Task: estimate the DFT (r2SCAN) result for the (101̄4) surface of rhombohedral BaLaSbTe [No. 160].
Answer: surface energy 0.4 J m-2

Task: estimate the DFT (r2SCAN) result for the (112) surface of tetragonal BaSrHgSn [No. 129].
Answer: surface energy 0.6 J m-2

Q: What does DFT (r2SCAN) give for the (10-17) surface of Sn2PSe [R-3m]?
A: The surface energy is 0.3 J m-2.

Q: What does DFT (r2SCAN) give for the (121) surface of NaBaAgSiTe4 [I-4]?
A: The surface energy is 0.3 J m-2.

Q: What does r2SCAN+rVV10 give for the (110) surface of cubic Sr₂PtAu [No. 225]?
A: The surface energy is 0.8 J m-2.

Q: What does DFT (r2SCAN) give for the (2̄11) surface of triclinic Mg₈Ni₃Mn₂O₁₃ [No. 1]?
A: The surface energy is 1.0 J m-2.

Task: estimate the DFT (r2SCAN) result for the (111̄) surface of monoclinic NaAl(CN₂)₂ [No. 12].
Answer: surface energy 0.4 J m-2

Task: estimate the DFT (r2SCAN) result for the (311) surface of Hf3TiNi2 [Fd-3m] (no spin).
Answer: surface energy 2.2 J m-2

Task: estimate the DFT (r2SCAN) result for the (100) surface of monoclinic CsRbZrTe₃ [No. 14].
Answer: surface energy 0.2 J m-2

Task: estimate the DFT (r2SCAN) result for the (111̄) surface of monoclinic HfSi₂O₆ [No. 15].
Answer: surface energy 1.1 J m-2

Q: What does DFT (r2SCAN) give for the (001) surface of tetragonal NaBeP [No. 129]?
A: The surface energy is 0.3 J m-2.

Q: What does DFT-PBEsol give for the (010) surface of triclinic Rb₄Bi₃SbF₁₆ [No. 1]?
A: The surface energy is 0.3 J m-2.

Task: estimate the DFT (r2SCAN) result for the (102) surface of LiY2Mg2AlB12 [Pmc21].
Answer: surface energy 2.1 J m-2

Task: estimate the DFT (r2SCAN) result for the (110) surface of cubic MgAgP [No. 216].
Answer: surface energy 0.8 J m-2

Task: estimate the r2SCAN+rVV10 result for the (100) surface of orthorhombic BeGeN₂ [No. 33].
Answer: surface energy 2.4 J m-2

Task: estimate the DFT (r2SCAN) result for the (230) surface of orthorhombic MgGa₂SiN₄ [No. 31].
Answer: surface energy 1.9 J m-2